PBEsol run on CaIn2Zn4 (I4/mmm, no. 139) finished: average volume per atom = 20 Å³/atom
RPA@r²SCAN run on ScIn2AlGaN5 (Cm) finished: ΔE_mix vs. Cm ScIn2Ga2N5 and Cm ScIn2Al2N5 = 1.002 meV atom⁻¹
HSE06 run on TlInF3(010) slab (C2/m, no. 12), thickness t = 8.7 Å finished: EA = 2.9 eV
r2SCAN run on B20 MnSi(001) slab (P213, no. 198), thickness t = 6.7 Å finished: DOS within ~0.2 eV of EF = 0.545 states/eV per atom, spin polarisation of the electronic states near the Fermi level = -1.39 %, largest local magnetic moment (spin contribution) = 3.223 μB
LDA run on Pt2Te3 (R-3m, no. 166) finished: DOS within ~0.4 eV of EF = 0.313 states/eV per atom
r2SCAN run on inverse Heusler Mn2CoGe, Cu(Co) defect, 1 of 8 replaced (remark: doubtful) finished: DOS within ~0.4 eV of EF = 0.527 states/eV per atom, spin polarisation of the electronic states near the Fermi level = -27.47 %, M_tot per cell = 63.71 μB, largest local magnetic moment (spin contribution) = 3.839 μB
HSE06 run on Fe5Co3Pd2 (P4/mmm), (110) surface, 7.7 Å film finished: theoretical band-gap energy = 0.0 eV
r2SCAN run on Hf2ZrNbN4 (P4/mmm) finished: a = 4.506 angstrom, c-axis lattice parameter = 4.509 angstrom
MS1 run on Mg2BiN(11-20) slab (R-3m, no. 166), thickness t = 9.9 Å finished: DOS within ~0.2 eV of EF = 0.351 states/eV per atom
HSE06 run on LaRuIrB2 (I-4m2, no. 119) finished: DOS within ~0.2 eV of EF = 0.181 states/eV per atom
PBEsol run on Y3PdZn2(110) slab (P4/mmm, no. 123), thickness t = 5.0 Å finished: theoretical band-gap energy = 0.0 eV
MS1 run on L12 Ni3Fe, Rh(Ni) defect, 1 of 24 replaced finished: DOS within ~0.4 eV of EF = 0.613 states/eV per atom, spin polarisation of the electronic states near the Fermi level = -56.97 %, largest local magnetic moment (spin contribution) = 3.111 μB
vdW-DF3-opt1 run on CaYZn10 (Pmmm) finished: DOS within ~0.4 eV of EF = 0.328 states/eV per atom
HSE06 run on Mg2RhSi(11-20) slab (P63/mmc, no. 194), thickness t = 10.4 Å finished: DOS within ~0.2 eV of EF = 0.290 states/eV per atom
HSE06 run on Y2NbVO8 (I-4m2) finished: heat of formation = -3.2 eV per atom
TM run on La4InTe3 (I4/mmm, no. 139), Pb(In) defect, 1 of 4 replaced finished: DOS within ~0.4 eV of EF = 0.492 states/eV per atom